Simulation summary

Task: estimate the PBE0-D3(BJ) result for the gas-phase reaction Zr(OMe)4 + H2O → Zr(OH)(OMe)3 + MeOH (remark: not checked against measurements).
Answer: ΔrH(298 K) 10.7 kJ mol⁻¹ and reaction entropy ΔSr (298 K, 1 bar) 44 J/(mol K)

Q: What does ωB97M-V//ωB97X-D3(BJ) give for the gas-phase reaction H2O + Si(CH3)(OSiH3)3 → CH4 + Si(OH)(OSiH3)3 (second reactant: a molecular model of a methyl; surface modeled: a low-k organosilicate) (remark: not checked against measurements)?
A: The reaction enthalpy ΔHr (298 K) is -104.8 kJ mol⁻¹, the Gibbs free energy of reaction at 100 °C and 1 bar is -108.5 kJ mol⁻¹, the Gibbs free energy of reaction at 200 °C and 1 bar is -108.8 kJ mol⁻¹, the Gibbs free energy of reaction at 300 °C and 1 bar is -109.0 kJ mol⁻¹ and the Gibbs free energy of reaction at 400 °C and 1 bar is -109.0 kJ mol⁻¹.

Task: estimate the PBE0-D3(BJ) result for the gas-phase reaction Cu(hfac)2 → Cu(hfac)(CF3) + CF3C(O)CHCO (hfac: hexafluoroacetylacetonate) (remark: not checked against measurements).
Answer: heat of reaction, ΔH, at 298 K 248.7 kJ mol⁻¹ and reaction entropy ΔS at T = 298 K and p = 1 bar 238 J/(mol K)

Q: What does PBE0-D3(BJ) give for the gas-phase reaction SiF3CH3 → SiF2CH2 + HF (remark: not checked against measurements)?
A: The heat of reaction, ΔH, at 298 K is 427.4 kJ mol⁻¹ and the reaction entropy ΔS at T = 298 K and p = 1 bar is 149 J/(mol K).

Task: estimate the rev-vdW-DF2//PBE0-D3(BJ) result for the gas-phase reaction CH3CH(CH3)NH2 → CH3CHCH3 + NH2 (remark: not checked against measurements).
Answer: heat of reaction, ΔH, at 298 K 352.0 kJ mol⁻¹

Q: What does r2SCAN-D4//PBE0-D3(BJ) give for the gas-phase reaction IrF6 + NH3 → IrF5(NH2) + HF (remark: not checked against measurements; a ground state's spin is unsure)?
A: The ΔrH(298 K) is -49.7 kJ mol⁻¹.

Task: estimate the r2SCAN-D4//PBE0-D3(BJ) result for the gas-phase reaction Si(NHiPr)(OMe)3 → Si(NH2)(OMe)3 + propene (remark: not checked against measurements).
Answer: ΔrH(298 K) 69.7 kJ mol⁻¹

Task: estimate the ωB97M-V//PBE0-D3(BJ) result for the gas-phase reaction CH3CH(CH3)NHCCH → CH3CHCH3 + CHCNH (remark: not checked against measurements).
Answer: heat of reaction, ΔH, at 298 K 284.3 kJ mol⁻¹

Task: estimate the ωB97M(2)//PBE0-D3(BJ) result for the gas-phase reaction RuF5 + SiH4 → RuHF4 + SiH3F (remark: not checked against measurements).
Answer: ΔrH(298 K) -194.4 kJ mol⁻¹

Q: What does ωB97M(2)//PBE0-D3(BJ) give for the gas-phase reaction CH3CH2CH2CH3 → 2 C2H5?
A: The heat of reaction, ΔH, at 298 K is 373.6 kJ mol⁻¹.

Q: What does r2SCAN-D4//PBE0-D3(BJ) give for the gas-phase reaction SiCl3N(C(CH3)(NCH(CH3)2))(CH(CH3)2) → CH3CH(CH3)NC(CH3)NC(CH3)CH3 + SiHCl3 (remark: not checked against measurements)?
A: The heat of reaction, ΔH, at 298 K is 161.4 kJ mol⁻¹.

Task: estimate the PBE0-D3(BJ)//ωB97X-D3(BJ) result for the protolytic ligand substitution of WCl6(g) with HN(CH3)2(g) that produces W(N(CH3)2)Cl5(g) and releases HCl(g) (remark: the same calculation in ωB97M-V missed its lab check on transition metals' reaction enthalpies).
Answer: reaction enthalpy ΔHr (298 K) -33.7 kJ mol⁻¹

Task: estimate the CCSD(T)//PBE0-D3(BJ) result for the gas-phase reaction Al(CH3CH(CH2)CH3)2(MeCp) → Al(CH3CH(CH2)CH3)(CH3CHCH2)(MeCp) + CH3 (remark: not checked against measurements).
Answer: heat of reaction, ΔH, at 298 K 335.4 kJ mol⁻¹

Q: What does CCSD(T)//PBE0-D3(BJ) give for the gas-phase reaction Al(EtCp)I2 → Al(cyclo[C(CH2)CHCHCHCH])I2 + CH3 (remark: not checked against measurements)?
A: The heat of reaction, ΔH, at 298 K is 330.8 kJ mol⁻¹.

Q: What does ωB97M-V//ωB97X-D3(BJ) give for the gas-phase oxidative addition Co(CO)3 + NH3 → CoH(NH2)(CO)3 (remark: this method missed its lab check on transition metals' reaction enthalpies; a species has a lower, rearranged form)?
A: The reaction enthalpy ΔHr (298 K) is 46.9 kJ mol⁻¹, the Gibbs free energy of reaction at 100 °C and 1 bar is 97.6 kJ mol⁻¹, the Gibbs free energy of reaction at 200 °C and 1 bar is 111.2 kJ mol⁻¹, the Gibbs free energy of reaction at 300 °C and 1 bar is 124.6 kJ mol⁻¹ and the Gibbs free energy of reaction at 400 °C and 1 bar is 137.8 kJ mol⁻¹.

Task: estimate the r2SCAN-D4//ωB97X-D3(BJ) result for the gas-phase protolysis Ni(CH2CHCH2)Cp + HCl → NiCpCl + CH3CHCH2 (remark: the same calculation in ωB97M-V missed its lab check on transition metals' reaction enthalpies).
Answer: reaction enthalpy ΔHr (298 K) -35.5 kJ mol⁻¹

Q: What does ωB97M-V//PBE0-D3(BJ) in PySCF give for the gas-phase reaction Ru(EtCp)Et(CO)2 → Ru(EtCp)H(CO)2 + C2H4 (remark: not checked against measurements)?
A: The ΔrH(298 K) is 57.6 kJ mol⁻¹.

Task: estimate the ωB97M-V//PBE0-D3(BJ) result for the gas-phase reaction RuCpEt(CO)2 + NH3 → RuCp(NH2)(CO)2 + C2H6 (remark: not checked against measurements).
Answer: ΔrH(298 K) 28.1 kJ mol⁻¹, reaction Gibbs free energy at 298 K and 1 bar 25 kJ mol⁻¹, reaction Gibbs free energy at 500 K and 1 bar 23 kJ mol⁻¹ and reaction Gibbs free energy at 700 K and 1 bar 21 kJ mol⁻¹

Q: What does CCSD(T)//PBE0-D3(BJ) give for the gas-phase reaction RuOF3 → RuF3 + O (remark: not checked against measurements)?
A: The heat of reaction, ΔH, at 298 K is 385.8 kJ mol⁻¹.

Q: What does r2SCAN-D4//ωB97X-D3(BJ) give for the bimolecular gas-phase O-transfer step from RhCl(CO) + N2O to RhOCl(CO) + N2 (remark: the same calculation in ωB97M-V missed its lab check on transition metals' reaction enthalpies)?
A: The reaction enthalpy ΔHr (298 K) is -142.3 kJ mol⁻¹.

Task: estimate the optB88-vdW//PBE0-D3(BJ) result for the gas-phase reaction CH3C(CH2)OH → CH2C(CH2)OH + H (remark: not checked against measurements).
Answer: heat of reaction, ΔH, at 298 K 365.1 kJ mol⁻¹

Task: estimate the CCSD(T)//PBE0-D3(BJ) result for the gas-phase reaction Ti(NEtMe)(OMe)3 → Ti(NHMe)(OMe)3 + C2H4 (remark: not checked against measurements).
Answer: ΔrH(298 K) 84.7 kJ mol⁻¹

Task: estimate the rev-vdW-DF2//PBE0-D3(BJ) result for the gas-phase reaction MoOI2 → MoOI + I (remark: not checked against measurements).
Answer: heat of reaction, ΔH, at 298 K 314.3 kJ mol⁻¹

Task: estimate the PBE0-D3(BJ) result for the gas-phase reaction ZrCpCl3 → ZrCpCl2 + Cl (remark: not checked against measurements).
Answer: heat of reaction, ΔH, at 298 K 455.6 kJ mol⁻¹ and reaction entropy ΔS at T = 298 K and p = 1 bar 130 J/(mol K)

Q: What does CCSD(T)//ωB97X-D3(BJ) give for the gas-phase oxidative addition Ni(CO)3 + SiH2Cl2 → Ni(SiH2Cl)Cl(CO)3 (remark: the same calculation in ωB97M-V missed its lab check on transition metals' reaction enthalpies; a large T1 diagnostic; a species has a lower, rearranged form; the path may end in a higher isomer of the product)?
A: The reaction enthalpy ΔHr (298 K) is 48.4 kJ mol⁻¹.

Task: estimate the r2SCAN-D4//PBE0-D3(BJ) result for the gas-phase reaction Ge(hmds)2 + NH3 → Ge(NH2)(hmds) + SiMe3(NHSiMe3) (hmds: bis(trimethylsilyl)amido) (remark: not checked against measurements).
Answer: ΔrH(298 K) -14.0 kJ mol⁻¹

Task: estimate the ωB97M-V//ωB97X-D3(BJ) result for the gas-phase reaction CH3CH2OH + cyclo[OSiH2OSiH2] → CH3CH2OSiH2OSiH2OH (second reactant: a molecular model of a siloxane ring of two Si; surface modeled: silica) (remark: not checked against measurements).
Answer: reaction enthalpy ΔHr (298 K) -129.8 kJ mol⁻¹, Gibbs free energy of reaction at 100 °C and 1 bar -77.6 kJ mol⁻¹, Gibbs free energy of reaction at 200 °C and 1 bar -62.5 kJ mol⁻¹, Gibbs free energy of reaction at 300 °C and 1 bar -47.3 kJ mol⁻¹ and Gibbs free energy of reaction at 400 °C and 1 bar -32.2 kJ mol⁻¹

Q: What does ωB97M(2)//PBE0-D3(BJ) give for the gas-phase reaction SiCl3I → SiCl3 + I?
A: The heat of reaction, ΔH, at 298 K is 304.5 kJ mol⁻¹.

Q: What does CCSD(T)//PBE0-D3(BJ) give for the gas-phase reaction ZnI2 + NH3 → ZnI(NH2) + HI (remark: not checked against measurements)?
A: The ΔrH(298 K) is 123.6 kJ mol⁻¹.

Task: estimate the ωB97M(2)//PBE0-D3(BJ) result for the gas-phase reaction Sb(OiPr)3 + NH3 → Sb(NH2)(OiPr)2 + iPrOH (remark: not checked against measurements).
Answer: ΔrH(298 K) 38.0 kJ mol⁻¹

Task: estimate the r2SCAN-D4//PBE0-D3(BJ) result for the gas-phase reaction Ga(NEt2)3 → Ga(NHEt)(NEt2)2 + C2H4 (remark: not checked against measurements).
Answer: ΔrH(298 K) 80.0 kJ mol⁻¹

Task: estimate the PW6B95-D3(BJ)//ωB97X-D3(BJ) result for the gas-phase addition MoO2Br2 + SiH4 → MoO(SiH3)(OH)Br2 (remark: not checked against measurements).
Answer: reaction enthalpy ΔHr (298 K) 31.1 kJ mol⁻¹